First-principles data

1. HCdOF, (010)-oriented slab, thickness ≈ 11 Å, indices referred to the ordered cell: HSE06 hybrid DFT calculated lowest direct band-gap energy E_dir 3.848 eV
2. Pb₂SO₄F₂ (C2/c), (001) surface, slab thickness = 16.4 Å: r2SCAN meta-GGA surface energy 0.32 J/m²
3. Hf₄NbN₅ (I4/m): GAM (remark: doubtful: it includes the strain energy of another functional's geometry) formation energy from the elements -0.90 eV atom⁻¹
4. Mg₃S₂Se (Cc), neutral vacant S site (VS) (site 2 of 2), 48-site supercell, all Δμ = 0 relative to the elemental phases: r2SCAN meta-GGA energy of formation 4.83 eV
5. La₃In₄Ge (I4/mcm), Tl at the In position (TlIn), on 1 of 16 sublattice sites: HSE03 (remark: doubtful: the cells may differ in a second way, such as a distortion that only some of them made, so their differences needn't come from the stated change) near-Fermi-level density of states (DOS, window half-width ≈ 0.4 eV) 0.518 states/eV per atom
6. strontium orthogermanate (P2₁/c), In at the Ge position (InGe), on 1 of 4 sublattice sites: DFT-LDA (remark: doubtful) calculated largest Eg near the Fermi energy 2.373 eV
7. TiTa₂Ge₃Si₃ (C2), (001) surface, slab thickness = 6.7 Å: r²SCAN+rVV10 (remark: doubtful: it includes the strain energy of another functional's geometry) surface energy 2.47 J/m²
8. Ni₂ZnAl₂ (P3̄m1), (0001) surface, slab thickness = 4.9 Å: HSE06 hybrid DFT (remark: doubtful) near-Fermi-level density of states (DOS, window half-width ≈ 0.2 eV) 0.384 states/eV per atom